Computed values

ordered GeTe0.8S0.2 in No. 44 by r²SCAN+rVV10 → density 5.82 g/cm³, energy above competing phases 73 meV/atom, cohesive energy 3.38 eV/atom
MoNi3O6 in No. 146 by r²SCAN+U → density 5.96 g/cm³, energy above competing phases 66 meV/atom
Ga11Cd12Ag12GdTe36 in No. 8, (010) surface plane by r²SCAN+rVV10 → surface energy 0.35 J/m2
NaCl-type YAs by r²SCAN+rVV10 → net moment 0.00 μB/atom
GaFe2 in No. 164 by DFT (r2SCAN) → energy of formation -0.12 eV/atom
Mg6V2O9 in R-3 by DFT (r2SCAN) → volume 9.7 Å³/atom
Ca4ZnSi3 in Imm2 by DFT (r2SCAN) → volume 24.4 Å³/atom
ordered Sn0.1Ge0.9 in No. 119 by the study of doping limits (r²SCAN+rVV10, against HSE06's band edges) → n-type doping limit below the conduction-band bottom -0.46 eV, p-type doping limit above the valence-band top -1.45 eV
AgTi3Se6 in P-31m by HSEsol → energy of formation -1.14 eV/atom
Na3LiBi4Se8 in R-3m by r²SCAN+rVV10 → volume 25.8 Å³/atom
Mn2Hf in No. 166 by DFT (r2SCAN) → density 10.25 g/cm³, energy above competing phases 40 meV/atom, cohesive energy 4.45 eV/atom, states at Fermi level 0.64 per eV per atom
ZnAg4Ca3As4S12 in No. 146 by DFT (r2SCAN) → energy of formation -0.77 eV/atom
GaZnPt in No. 62 by r²SCAN+rVV10 → net moment 0.00 μB/atom
Ag4Ti5 in No. 156, (0001) surface plane by the study of adsorption in HSE06 (starting from r²SCAN's structures) (remark: on one of two sides that nearly tie) → adsorption energy of Cl by HSE06 -0.52 eV
ZnBe2Sr3Si3 in No. 63, (312) surface plane by DFT (r2SCAN) → surface energy 0.96 J/m2
CsSc4RuS4 in R-3m by DFT (r2SCAN) → volume 20.9 Å³/atom
Sc4Ba3O9 in No. 148 by DFT (r2SCAN) → shear modulus 67 GPa, Young's modulus 172 GPa
NbTiO3 in No. 148 by DFT (r2SCAN) → energy of formation -2.79 eV/atom
Co2NaS2 in No. 62 by DFT (r2SCAN) → largest atomic moment 1.98 μB, magnetisation 0.04 T, size of the spin polarisation at Fermi level 4 %
tetragonal CdP2, (110) surface plane by DFT (r2SCAN) → surface energy 0.66 J/m2
ZnHfAsN in No. 129 by DFT (r2SCAN) → energy of formation -0.93 eV/atom
OsRu2Zr3B3 in No. 38 by DFT (r2SCAN) → bulk modulus 239 GPa
Bi7K24BrCl48 in No. 2 by HSEsol → calculated least direct gap 2.66 eV, calculated band gap with spin-orbit coupling 2.57 eV, density 2.77 g/cm³, energy above competing phases 24 meV/atom
TaW4GeB2 in I4/mcm, (111) surface by DFT (r2SCAN) → surface energy 2.76 J/m2